First-principles data

HSE06 gives a neutral Be-on-As antisite (Be_{As}) (8-fold site) in RbBe4As3 (P4/mmm) (64-atom supercell, referenced to the pure elements) (remark: doubtful: it includes the strain energy of another functional's geometry) a formation enthalpy of 3.15 eV.

PET-OMat-S (machine-learned potential) gives Ga substituting for Zn in MgZnSn (Cmc21) (1 in 8) a substitutional energy of 0.08 eV.

SevenNet-0 (machine-learned potential) predicts that FeCo4Al5 (P4/mmm) has an atomic volume of 11.7 Å3/atom.

HSE06 predicts that Cs2LaBiSe4 (P2/m) has a theoretical E_gap of 2.30 eV.